compound; space group; system; theory; remark; result
monoclinic AcBO3 (110) surface; P21/m; -; DFT (r2SCAN); -; IP 5.74 eV
triclinic WMgO3; P-1; -; HSE06 with spin-orbit coupling; -; calculated bandgap 1.54 eV
cubic BiBa3O (211) surface; Pm-3m; -; r²SCAN+rVV10; -; γ_surf 0.49 J/m2
RuB2-type osmium diboride (110) surface; -; -; r²SCAN+rVV10; -; work function Φ 5.61 eV
tetragonal CdCa4O5; I4/m; -; r²SCAN+rVV10; -; "crystallographic density D_x 4.35 g/cm³; energy relative to the most stable decomposition products 0 meV per atom; energy of cohesion 5.34 eV/atom"
rhombohedral AlGaPt (0001) surface; R-3m; -; PET-MAD; -; "transition-state energy E_TS for dissociative adsorption of H2 (ML force field for both relaxation and energies) 0.81 eV; co-adsorption energy of neighbouring H2 fragments from a machine-learning interatomic potential at its own optimised geometries 0.44 eV"
Sr2BiInO6; R-3; -; hybrid DFT (HSE06); -; calculated bandgap 2.06 eV
orthorhombic TiP2S6; Fdd2; -; vdW-DF3-opt2; -; "crystallographic density D_x 2.28 g/cm³; energy relative to the most stable decomposition products -5 meV per atom"
rhombohedral BeEu2SiF2; R3m; -; hybrid DFT (HSE06); -; magnetization M 2.33 μB/atom
monoclinic GeSiS3; P21/c; -; hybrid DFT (HSE06); -; calculated lowest direct bandgap 2.90 eV
Cs2AgSbF6; R3m; -; r²SCAN+rVV10; -; ΔE_f -2.46 eV/atom
hexagonal BiBaLi (10-10) surface; P63/mmc; -; r²SCAN+rVV10; -; "semilocal ionization energy 3.02 eV; semilocal electron affinity χ = E_vac − E_C 2.25 eV"
W5Ga2C4; P-6m2; -; DFT (r2SCAN); -; "energy of cohesion 6.99 eV/atom; electronic density of states at the Fermi level N(E_F) 0.238 per eV per atom"
GaInSb2 deformed to −1.5% strain; -; -; HSE with spin-orbit coupling, exact exchange interpolated by composition; -; height of the lowest X or L valley 0.254 eV
ZnO doped to 10^15 cm⁻³ with lithium and grown at 900 °C in 10^−2 bar of hydrogen with the anion chemical potential a fraction 0.9 of the way from the anion-poor to the anion-rich limit; -; -; HSE (33% exact exchange) with charged-cell correction; hydrogen from H2 or its compound with the anion, whichever gives it the lower chemical potential; acceptor level above the valence band maximum 0.499 eV
HfO2: monoclinic HfO2 with 1 Al added, and 1 Hf and 2 O removed, in charge state +1, structure 6b77eb; -; -; DFT (r2SCAN); -; E_rel (start = 0) -0.37 eV
rhombohedral K3AsSe4; R3c; -; r²SCAN+rVV10; -; magnetization M 0.00 μB/atom
Er4Cu(PO3)(C2O4)2(HPO3)3·8H2O; P1; -; hybrid DFT (HSE06); 4f levels left out; calculated bandgap 2.72 eV
hexagonal ordered Cs0.5K0.5MgF3; P-6m2; -; hybrid DFT (HSE06); -; calculated bandgap 8.75 eV
SnS, doped with 10^18.53 cm⁻³ Tl, grown at 400 °C with anion share 1; -; -; HSE (33% exact exchange) defect energies in mass action; in holes, at the solubility limit; log10 of the doping limit in cm⁻³ 19.38
Ti2WC3; C2/m; species: O2; DFT (r2SCAN); -; "−ΔE_rxn for O2 uptake 8.03 eV per molecule; first-step O2 uptake by mass 1.7 %"
WS2: monolayer WS2 with 1 Au, 1 P and 1 W added, and 2 S removed, structure d979cd; -; -; PBEsol; -; E_rel (start = 0) -2.78 eV
orthorhombic GaPdCa; Pnma; -; DFT (r2SCAN); -; volume per atom 20.1 Å^3/atom
rhombohedral Be12Hf5La2; R-3m; -; DFT (r2SCAN); -; calculated bandgap 0.00 eV